DFT results

[DFT-r2SCAN] Fe8Al3 (R-3m), wavelength: 633, thickness: 10: ⟨σ_abs⟩/V over the 400–700 nm band for a small sphere in H₂O = 17.6 μm² per μm³, ⟨σ_abs⟩/V over the 700–1350 nm band for a small sphere in H₂O = 6.53 μm² per μm³, average interband ε2 from 800 to 2500 nm = 16.9
[DFT-r2SCAN] Sc2TeS (R3m): ⟨σ_abs⟩/V over the 400–700 nm band for a small sphere in H₂O = 19.8 μm² per μm³
[r2SCAN+rVV10] bismuth telluride (Bi₂Te) (P3̄m1, no. 164): ⟨σ_abs⟩/V over the 400–700 nm band for a small sphere in H₂O = 7.2 μm² per μm³
[DFT-r2SCAN] erbium cobalt carbide (ErCoC) (P4₂/mmc, no. 131): ⟨σ_abs⟩/V over the 400–700 nm band for a small sphere in H₂O = 17.4 μm² per μm³
[DFT-r2SCAN] CoTi4Se8 (C2/m), wavelength: 633, thickness: 10: ⟨σ_abs⟩/V over the 400–700 nm band for a small sphere in H₂O = 13.3 μm² per μm³, ⟨σ_abs⟩/V over the 700–1350 nm band for a small sphere in H₂O = 6.2 μm² per μm³, average interband ε2 from 800 to 2500 nm = 15.1
[DFT-PBEsol] Ba₃Pd₂Au₃ intermetallic (Cmcm, no. 63), wavelength: 633, thickness: 10: ⟨σ_abs⟩/V over the 400–700 nm band for a small sphere in H₂O = 21.2 μm² per μm³, ⟨σ_abs⟩/V over the 700–1350 nm band for a small sphere in H₂O = 8.7 μm² per μm³, average interband ε2 from 800 to 2500 nm = 23.7
[DFT-PBEsol] titanium vanadium carbide (TiVC₂) (R3̄m, no. 166), wavelength: 633, thickness: 10: ⟨σ_abs⟩/V over the 400–700 nm band for a small sphere in H₂O = 9.1 μm² per μm³, ⟨σ_abs⟩/V over the 700–1350 nm band for a small sphere in H₂O = 6.9 μm² per μm³, average interband ε2 from 800 to 2500 nm = 19.6
[DFT-PBEsol] tantalum chromium carbide (Ta₂Cr₂C₃) (C2/m, no. 12), wavelength: 633, thickness: 10: ⟨σ_abs⟩/V over the 400–700 nm band for a small sphere in H₂O = 13.0 μm² per μm³, ⟨σ_abs⟩/V over the 700–1350 nm band for a small sphere in H₂O = 3.9 μm² per μm³, average interband ε2 from 800 to 2500 nm = 48.2